DFT results

Calculations on trigonal ZnSnN$_2$ (P3m1, trigonal) with PBEsol (remark: without LO-TO splitting) yield a highest phonon wavenumber at q = 0 (without LO–TO splitting) of 616 cm^-1.
Calculations on monoclinic Ga$_3$PAsSb (Cm, monoclinic) with PBE+D3(BJ) yield a calculated E$_g$ (direct) of 0.540 eV.
With PET-OMat-S (machine-learned potential), we obtain for monoclinic Co$_3$NiGeSi$_3$ (Pm, monoclinic) (remark: without LO-TO splitting) a highest phonon wavenumber at q = 0 (without LO–TO splitting) of 403 cm^-1.
With PBE, we obtain for a sheet of BiSbSeTe$_2$ (in the InSbSeTe$_2$ lattice) (remark: doubtful) an IP of 5.09 eV.
With PET-OMat-S (machine-learned potential), we obtain for cubic MnPtNi$_6$ (Fm$\bar{3}$m, cubic) (remark: without LO-TO splitting) a highest phonon wavenumber at q = 0 (without LO–TO splitting) of 282 cm^-1.
With LDA, we obtain for rock-salt AgF (Fm-3m) (+1.2% uniaxial strain along [001]) a frequency of the lowest Γ-point optical mode (negative values denote imaginary frequencies) of 195.7 cm^-1.
With PBE, we obtain for hexagonal GaI$_3$O$_9$ (P6$_3$, hexagonal) (+3.6% biaxial strain parallel to (0001), zero out-of-plane strain) an average nearest-neighbor distance of 1.849 Å, a shortest Ga–neighbor distance in the first coordination shell of 2.023 Å and a maximum first-shell bond length around gallium of 2.041 Å.
Calculations on BePbSSe (R3m) with AM05 (remark: doubtful: it relaxed to a cell whose proportions differ from the given one's by over 8%) yield a hole effective mass (harmonic mean over directions) of 0.512 mₑ.